Calculated properties

crystal & space group & case & functional & remark & result \\
\hline
Si-N cleavage reaction in the SiN_x wet etch by aqueous HF (model cluster SiF$_{3}$-NHSiH$_{3}$) & - & 4 further explicit waters, etchant at 1 mol/L, associative path & LC-ωPBE-D3(BJ)/SMD//B3LYP-D4 & this method missed its lab check & Gibbs energy of the third intermediate relative to the separated reactants (adduct, 25 °C) -55.5 kJ/mol; Gibbs energy of the fourth transition state relative to the separated reactants (Si-N breaks and H transfer, 25 °C) -6.6 kJ/mol; Gibbs energy of the product complex relative to the separated reactants (25 °C) -56.6 kJ/mol \\
monoclinic gallium oxide & - & (Zr$_{\mathrm{Ga}}$ + V$_{\mathrm{Ga}}$) complex, on the Ga site with 4 O neighbours at a mean 1.84 Å and the Ga site with 4 O neighbours at a mean 1.84 Å, net spin 1 μB at charge -1 and 0 μB at charge -2, in a metastable form at charge -1 & HISS & it has rearranged away from the named sites; one charge is never the lowest (negative U); the host also self-traps holes; such values missed their lab check & vertical emission energy if radiative (hole capture at charge -2) 0.70 eV; vertical photoionization energy (hole release from charge -1) 3.66 eV \\
ordered Hf$_{0.5}$Zr$_{0.5}$O$_{2}$ & Pc & (Ta$_{\mathrm{Hf}}$ + V$_{\mathrm{O}}$) complex, polar orthorhombic phase, Hf and Zr in alternate (001) planes, charge -2, spin 1/2, on the O site with 1 Hf and 2 Zr at a mean 2.11 Å, about C1 symmetry, nucleus: Zr with 6 O at 2.16 to 2.46 Å and 1 Ta at 2.83 Å, 2.83 Å from the atom with the most spin & DFT-HSE06 & - & net spin on the atom (in its Voronoi cell) 0.069 electrons; net s spin on the atom (in its PAW sphere) 0.001 electrons; net p spin on the atom (in its PAW sphere) 0.001 electrons; net d spin on the atom (in its PAW sphere) 0.042 electrons; net f spin on the atom (in its PAW sphere) 0.001 electrons \\
Ta$_{2}$O$_{5}$ in the amorphous state & - & one Kr atom, at one cell's lowest site, centred 2.34 Å from the nearest atom of the undisturbed glass, closest contact Kr to O 2.70 Å, at rest & r2SCAN+rVV10 & a learned potential made the glass & harmonic wavenumber of the guest with the glass held still (highest mode) 150 cm-1; harmonic wavenumber of the guest with the glass held still (2nd highest mode) 140 cm-1; harmonic wavenumber of the guest with the glass held still (3rd highest mode) 90 cm-1 \\
the aqueous cleavage of the Ti-N bond of Ti(OOH)(OH)2-NHTi(OH)3 (a cluster model of titanium nitride in peroxide) by HF2⁻ & - & 3 further explicit waters, etchant at 1 mol/L, a path on which the metal first binds the new group & ωB97M-V/SMD//B3LYP-D4 & this method missed its lab check; no saddle was found, so a constrained structure stands in for it; a structure keeps a stray imaginary mode; includes the metal's uptake of water; the metal may hold too few waters; forms with a further bridge, which can be much lower, were left out & electronic energy of the second transition state relative to the separated reactants (Ti-N breaks) -101.3 kJ/mol \\
indium zinc oxide (amorphous, 2 In per 1 Zn) & - & O atom (neighbours In at 2.07 Å (which has 5 O), In at 2.14 Å (6 O), In at 2.20 Å (6 O)), defect-free, quenched sample 5, 1 eV broadening, energy scale calibrated to ZnO's measured peak & LAK with a full core hole on r2SCAN geometries & such values missed their lab check; a learned potential made the glass & onset of the O K-edge absorption (where the cross-section reaches 0.25 Mb) 530.91 eV; centroid of the O K-edge absorption (over 528 to 548 eV) 538.21 eV; peak energy of the O K-edge absorption (1st of 2 peaks) 533.1 eV; peak energy of the O K-edge absorption (2nd of 2 peaks) 538.7 eV \\
Pca2₁ ZrO$_{2}$ with Sr on 6.25% and W on 6.25% of the cation sites & - & stress-free, one quasi-random Zr28Sr2W2O64 cell & DFT (LDA) & not checked against measurements; uncertain, as one strain is very soft & Hill bulk modulus 208 GPa; Hill shear modulus 98 GPa \\
α-cristobalite SiO2(101) with 4.9 single silanols per nm² & - & etch step (*NH)(*O)2SiF + HF(g) + NH3(g) → (*NH)(*O)SiF2 + *OH + NH3(g) (HF breaking the Si-O back bond, with NH3 as the proton's relay; NH in place of one of the site's O neighbours), 1.63 nm² cell & transition-state theory on HSE06-D3(BJ)//r2SCAN+rVV10 with a CCSD(T) cluster correction & r2SCAN+rVV10 missed its lab check on barriers; a barrierless path may exist; a proton is already shared or passed in the adsorbed state; the products lie above the transition state; the saddle may be that of another motion & log10 of the rate constant of crossing the barrier in s⁻¹ (from the adsorbed state, 25 °C) -5.4; log10 of the rate constant of crossing the barrier in s⁻¹ (from the adsorbed state, 250 °C) 2.8; log10 of the rate constant of crossing the barrier in s⁻¹ (from the adsorbed state, 600 °C) 7.2 \\